DFT results

ZrGeTe4 (Cmc21), element: Te / r2SCAN, with a core hole / mean EB(Te 3d5/2) with the core hole included 572.63 eV / range of Te 3d5/2 core-level binding energies across sites 0.80 eV